K3Ca2UTe6 (C2/m, monoclinic) was studied in r2SCAN+rVV10, where its mean vibrational frequency equals 108 cm-1, its Debye temperature from the first moment of the phonon density of states equals 206 K, its largest phonon band gap equals 0 cm-1, its zero-point vibrational energy (ZPVE) equals 20.0 meV per atom and its heat capacity per unit mass at constant volume and 298 K equals 0.243 J/(g K).
Cd2TeS (R3m, rhombohedral) was studied in r2SCAN+rVV10, where its Cd-projected ⟨ωph⟩ equals 97 cm-1, its Te-projected ⟨ωph⟩ equals 112 cm-1 and its S-projected ⟨ωph⟩ equals 226 cm-1.
Within r2SCAN+U, namansilite (NaMnSi2O6) is found to have a Na-projected ⟨ωph⟩ of 204 cm-1, a Mn-projected ⟨ωph⟩ of 285 cm-1, a Si-projected ⟨ωph⟩ of 586 cm-1 and an O-projected ⟨ωph⟩ of 509 cm-1.
Within r2SCAN+rVV10, Rb2AgCdBr5 (Cmc2_1, orthorhombic) is found to have a Rb-projected ⟨ωph⟩ of 75 cm-1, an Ag-projected ⟨ωph⟩ of 68 cm-1, a Cd-projected ⟨ωph⟩ of 87 cm-1 and a Br-projected ⟨ωph⟩ of 95 cm-1.
Mg6PdO8 (Fm-3m, cubic) was studied in r2SCAN meta-GGA, where its Mg-projected ⟨ωph⟩ equals 335 cm-1, its Pd-projected ⟨ωph⟩ equals 286 cm-1 and its O-projected ⟨ωph⟩ equals 461 cm-1.
Within r2SCAN meta-GGA, Sr2CaO3 (Fddd, orthorhombic) is found to have a Sr-projected ⟨ωph⟩ of 151 cm-1, a Ca-projected ⟨ωph⟩ of 213 cm-1 and an O-projected ⟨ωph⟩ of 313 cm-1.
Within r2SCAN+rVV10, AlSbO3 (R-3, rhombohedral) is found to have an Al-projected ⟨ωph⟩ of 432 cm-1, a Sb-projected ⟨ωph⟩ of 179 cm-1 and an O-projected ⟨ωph⟩ of 492 cm-1.
beta-YAl3 was studied in r2SCAN meta-GGA, where its Y-projected ⟨ωph⟩ equals 161 cm-1 and its Al-projected ⟨ωph⟩ equals 238 cm-1.
Within r2SCAN+U, LuVO3 perovskite is found to have a Lu-projected ⟨ωph⟩ of 127 cm-1, a V-projected ⟨ωph⟩ of 315 cm-1 and an O-projected ⟨ωph⟩ of 445 cm-1.
ThSiO4 (I4_1/amd, tetragonal) was studied in r2SCAN meta-GGA, where its Th-projected ⟨ωph⟩ equals 134 cm-1, its Si-projected ⟨ωph⟩ equals 584 cm-1 and its O-projected ⟨ωph⟩ equals 463 cm-1.
Within r2SCAN meta-GGA, BaCu(CO3)F2 (Pbcm, orthorhombic) is found to have a Ba-projected ⟨ωph⟩ of 91 cm-1, a Cu-projected ⟨ωph⟩ of 211 cm-1, a C-projected ⟨ωph⟩ of 1014 cm-1, an O-projected ⟨ωph⟩ of 525 cm-1 and a F-projected ⟨ωph⟩ of 248 cm-1.
Within r2SCAN meta-GGA, ScZr3F15 (R-3c, rhombohedral) is found to have a Sc-projected ⟨ωph⟩ of 307 cm-1, a Zr-projected ⟨ωph⟩ of 252 cm-1 and a F-projected ⟨ωph⟩ of 309 cm-1.